Simulation summary

ωB97M-V/SMD//B3LYP-D4 run on second intermediate in the aqueous cleavage of the Ge-Ge bond of Ge(OGeH3)2(GeH3)-GeH3 (a cluster model of germanium under its native oxide) by F⁻, 3 further explicit waters, etchant at 1 mol/L, direct path with no adduct; at this point: with the bond broken and a new group on the center finished: IAO charge on the central Ge atom = 1.34 e, IAO partial charge of the leaving germanium atom = -0.41 e, WBI of the newly formed Ge–F bond = 0.47
HSE run on zinc-blende ZnS, point defect Cr_Zn, total spin moment of 4 μB in the 0 charge state and 5 μB in the -1 charge state (remark: such values missed their lab check) finished: emission bandwidth at 0 K for electron capture by a center of charge 0 = 0.20 eV, PL FWHM (0 K, hole capture, initial charge -1) = 0.20 eV
ωB97M-V//ωB97X-D3(BJ) run on gas-phase dissociation Co(CO)2(NO)(PMe3)⁻ → Co(CO)2(NO)⁻ + PMe3 (remark: not checked against measurements; spin-contaminated) finished: E_diss at 0 K = 0.52 eV
r2SCAN with HSE06 band edges run on luzonite Ga3AlAs4 (P-43m), Mn on Al's site, an ordered alloy, with the pure elements as reservoirs (remark: not checked against measurements) finished: formation energy ΔEf with the Fermi level at the center of the bandgap = 0.82 eV, most stable charge state with the Fermi level at midgap = -1 e
r2SCAN on HSE06 geometries run on wurtzite AlN (No. 186), point defect Fe_Al, charge +1, spin 2, about C3v symmetry, nucleus: Al with 4 N at 1.88 to 1.94 Å, 3.06 Å from the atom with the most spin, mean of 3 alike finished: aluminum-27 nuclear quadrupole coupling eQV_zz/h = 6.00 MHz, Voronoi spin population of the atom = 0.005 electrons
r2SCAN+rVV10 run on Co2(CO)6(tBu-C≡C-H) on bare Pd(111), molecular adsorption, coverage 0.61 nm⁻² (remark: partly dissociated, with a bond stretched by over 18%) finished: Bader charge on the adsorbate (net, positive for electron loss) = -0.36 e, change in work function on adsorption (ΔΦ) = -0.09 eV
PW6B95-D3(BJ)//ωB97X-D3(BJ) run on reactant complex of the gas-phase ligand exchange ScCp3 + AlCl3 → ScCp2Cl + AlCpCl2, spin singlet (remark: not checked against measurements) finished: ΔH(298 K) relative to separated reactants = -101.7 kJ/mol
HSE06 on r2SCAN geometries run on amorphous In-Zn-O with In:Zn = 1:1, O atom (bonded to 1 In and 3 Zn; 3.13 Å from the defect) at an O vacancy (charge 0; the missing O was bonded to 4 In; nearest metals In at 1.4 Å, In at 2.0 Å, In at 2.4 Å, In at 2.5 Å and Zn at 3.3 Å) (remark: such values missed their lab check; a learned potential made the glass) finished: NQCC C_Q for ¹⁷O = -1.53 MHz